At the r2SCAN+SOC level, a neutral Pt vacancy in MgPt3 (Pm-3m) (32-atom cell, Pt-rich) shows a defect formation enthalpy ΔHf of 1.7 eV.
According to PET-OMat-S (machine-learned potential), a neutral In vacancy (next to 2 As and 2 P) in In2Ga4PAs5 (Cm) (36-atom cell, from the pure elements) has a defect formation enthalpy ΔHf of 3.2 eV.